Calculated properties

| Compound | Space group | Case | Theory | Seebeck coefficient (1e+18 cm⁻³ doping, 300 K) [μV/K] | Seebeck coefficient (1e+19 cm⁻³ doping, 300 K) [μV/K] | Seebeck coefficient (1e+20 cm⁻³ doping, 300 K) [μV/K] | Seebeck coefficient (1e+21 cm⁻³ doping, 300 K) [μV/K] |
|---|---|---|---|---|---|---|---|
| C$_6$H$_3$KN$_2$O$_4$ | Cc, no. 9 | n-type carriers | HSE06 + SOC | -621 | -424 | -232 | -77 |